First-principles data

formula; symmetry; method; DOS near EF (about ±0.4 eV) [states/eV per atom]
Zr3C2Sn; P6_3/mmc; MS-PBEl; 0.264